First-principles data

Mg$_{2}$GeS$_{4}$ in I$\bar{4}$2m / DFT (r2SCAN) / electron band mass 0.85 m_0
LaAs3O9 in C2221 / DFT (r2SCAN) / splitting of the top two valence bands 0.00 eV